Crystal, Space group, Case, Method, Result
monoclinic NbAu, No. 11, -, HSE, electronic density of states near the Fermi level (within about 0.2 eV) 0.622 states/eV per atom; average Fermi velocity 5.224 10⁵ m/s
monoclinic ordered Ge0.75Sn0.25, No. 12, -, LDA, electronic density of states near the Fermi level (within about 0.2 eV) 0.022 states/eV per atom
L12 TiIr3, No. 221, -1% biaxial strain parallel to (111), HSE, electronic density of states near the Fermi level (within about 0.2 eV) 0.478 states/eV per atom; average Fermi velocity 5.857 10⁵ m/s; strain-induced change in total energy 7.193 meV/atom; mean in-plane normal stress in the tension-positive convention -8.395 GPa
CsCl-type VRu, -, -, SCAN, electronic density of states near the Fermi level (within about 0.2 eV) 1.480 states/eV per atom; average Fermi velocity 3.304 10⁵ m/s
orthorhombic Ta3Mo, No. 71, with the lattice vectors of Zr3Mo, LDA, electronic density of states near the Fermi level (within about 0.2 eV) 1.106 states/eV per atom; average Fermi velocity 3.791 10⁵ m/s
orthorhombic Pt2AgZn, No. 47, -, HSE, electronic density of states near the Fermi level (within about 0.2 eV) 0.267 states/eV per atom; average Fermi velocity 10.31 10⁵ m/s
hexagonal TiCoSi, No. 189, +1.2% strain applied along the [11-20] axis, rev-vdW-DF2, electronic density of states near the Fermi level (within about 0.2 eV) 0.736 states/eV per atom
AlPt2In, Cmcm, -, HISS, electronic density of states near the Fermi level (within about 0.2 eV) 0.229 states/eV per atom
Pd3Si2, P-3m1, -, SCAN, electronic density of states near the Fermi level (within about 0.2 eV) 0.460 states/eV per atom
cubic YScCuAg, No. 216, -, LDA, electronic density of states near the Fermi level (within about 0.2 eV) 0.687 states/eV per atom; average Fermi velocity 4.312 10⁵ m/s
monoclinic ordered In0.5Al1.5NP, No. 8, -, r²SCAN+SOC, electronic density of states near the Fermi level (within about 0.2 eV) 0.028 states/eV per atom
tetragonal FePt2Zn, No. 123, -, r²SCAN, electronic density of states near the Fermi level (within about 0.2 eV) 0.398 states/eV per atom; average Fermi velocity 6.573 10⁵ m/s; spin polarization near the Fermi level -42.37 %; largest single-site spin moment (m_max) 3.361 Bohr magnetons